DFT results

LDA on r2SCAN+rVV10 geometries predicts that a short-circuited Ir(111)/Hf₀.₅Zr₀.₅O₂(111)/Ir(111) capacitor with the film in the ferroelectric Pca2_1 phase (6 cation planes thick, ordered alloy, fcc Ir strained to fit the film, abrupt single-domain model, polarization counted from cubic fluorite, with 1/2 O removed and 1/2 F added for each outermost cation at its top interface) (remark: not checked against measurements) has an interface-averaged electron Schottky barrier in the up-polarized state minus that in the down-polarized state of 0.03 eV and a net energy change on reversing the polarization from down to up of -0.07 J m⁻². r2SCAN+rVV10 predicts that the Pt(111)/wz-Al₀.₆₇Sc₀.₃₃N(0001)/Pt(111) heterostructure under short-circuit conditions (8 cation planes thick, ordered alloy with zigzag chains of the rarer cation, fcc Pt strained to fit the film, abrupt single-domain model, with 1 N removed and 1 O added for each outermost cation at its top interface) (remark: not checked against measurements; a band edge is near the Fermi level in r2SCAN+rVV10, so carriers may spill into the film) has an interface-averaged electron Schottky barrier in the up-polarized state minus that in the down-polarized state of -1.27 eV.